{"compound": "double perovskite La2MgGeO6", "system": "substitutional copper on the magnesium site, 1 in 4", "method": "r²SCAN", "total spin moment m_s of the cell [μB]": 1}
{"compound": "monoclinic indium gallium aluminum antimonide InGaAlSb3", "space_group": "P2, #3", "system": "substitutional titanium on the indium site, 1 in 4", "method": "r2SCAN+D3(BJ)", "total spin moment m_s of the cell [μB]": 1, "largest local spin magnetic moment μ_spin [μB]": 0.944}
{"compound": "monoclinic titanium gallium fluoride TiGaF5", "space_group": "C2/c, #15", "system": "substitutional lanthanum on the titanium site, 1 in 4", "method": "HLE17", "total spin moment m_s of the cell [μB]": 1, "largest local spin magnetic moment μ_spin [μB]": 0.542}
{"compound": "monoclinic InNbO4 (indium niobate)", "space_group": "C2/m, #12", "system": "substitutional lead on the indium site, 1 in 6", "method": "r2SCAN+rVV10", "total spin moment m_s of the cell [μB]": 1, "largest local spin magnetic moment μ_spin [μB]": 0.181}
{"compound": "monoclinic strontium calcium silicide Sr5Ca3Si4", "space_group": "Pm, #6", "system": "neutral missing strontium atom (site 1 of 5), 24-atom cell", "method": "PBEsol+SOC", "remark": "doubtful: the moment doesn't fit the electron count, so bands are partly filled on this k-mesh", "total spin moment m_s of the cell [μB]": 1.596, "largest local spin magnetic moment μ_spin [μB]": 0.119, "largest orbital moment magnitude on any atom [μB]": 0.001}
{"compound": "hexagonal BaNiO3 (barium nickelate)", "space_group": "P63mc, #186", "system": "substitutional phosphorus on the nickel site, 16.7% P", "method": "r²SCAN", "total spin moment m_s of the cell [μB]": 1}
{"compound": "wolframite-type indium vanadate", "system": "substitutional germanium on the indium site, 1 in 4", "method": "GAM", "total spin moment m_s of the cell [μB]": 1.001, "largest local spin magnetic moment μ_spin [μB]": 1.025}
{"compound": "BaV2O6", "space_group": "C222", "system": "P substituting for O (site 1 of 5), 1 in 18", "method": "PBEsol+SOC", "total spin moment m_s of the cell [μB]": 0.999, "largest local spin magnetic moment μ_spin [μB]": 0.344, "largest orbital moment magnitude on any atom [μB]": 0.001}
{"compound": "Ba2OsInO6", "space_group": "Fm-3m", "system": "La substituting for Ba, 1 in 8", "method": "optB86b-vdW", "remark": "not the ground state", "total spin moment m_s of the cell [μB]": 11, "largest local spin magnetic moment μ_spin [μB]": 1.852}
{"compound": "KSrNb2O6F", "space_group": "Immm", "system": "Hf substituting for Nb, 1 in 8", "method": "r2SCAN+D3(BJ)-ATM", "remark": "doubtful: the moment doesn't fit the electron count, so bands are partly filled on this k-mesh", "total spin moment m_s of the cell [μB]": 0.556, "largest local spin magnetic moment μ_spin [μB]": 0.248}
{"compound": "monoclinic zinc tantalum oxide Zn3Ta2O8", "space_group": "C2/c, #15", "system": "substitutional tin on the tantalum site, 1 in 4", "method": "LDA", "total spin moment m_s of the cell [μB]": 0.986, "largest local spin magnetic moment μ_spin [μB]": 0.261}
{"compound": "orthorhombic calcium yttrium selenide CaY2Se4", "space_group": "Imma, #74", "system": "substitutional bismuth on the selenium site (4-fold site), 1 in 32", "method": "r²SCAN", "total spin moment m_s of the cell [μB]": 1, "largest local spin magnetic moment μ_spin [μB]": 0.424}
{"compound": "tetragonal cesium uranium sulfide Cs2US4", "space_group": "I4/mmm, #139", "system": "substitutional vanadium on the uranium site, 1 in 5", "method": "GGA-PBEsol", "total spin moment m_s of the cell [μB]": 1, "largest local spin magnetic moment μ_spin [μB]": 0.183}
{"compound": "orthorhombic potassium phosphide K2P3", "space_group": "Fmmm, #69", "system": "neutral missing phosphorus atom (4-fold site), 30-atom cell", "method": "r2SCAN+D3(BJ)-ATM", "total spin moment m_s of the cell [μB]": 1, "largest local spin magnetic moment μ_spin [μB]": 0.145}
{"compound": "tetragonal hafnium vanadium tungsten oxide HfV2WO10", "space_group": "P4, #75", "system": "neutral missing oxygen atom (next to 1 V), 28-atom cell", "method": "PBEsol+SOC", "total spin moment m_s of the cell [μB]": 1.99, "largest local spin magnetic moment μ_spin [μB]": 0.754, "largest orbital moment magnitude on any atom [μB]": 0.062}
{"compound": "orthorhombic Sn2BaF5I", "space_group": "Pmma, #51", "system": "substitutional oxygen on the fluorine site (site 3 of 3), 1 in 20", "method": "r²SCAN", "remark": "doubtful", "total spin moment m_s of the cell [μB]": 1}